Simulation summary

Crystal, Space group, Case, Method, Average DOS within approximately ±0.4 eV of the Fermi level [states/eV per atom]
InAuSr, No. 62, +0.75% (001) biaxial strain, r2SCAN+SOC, 0.469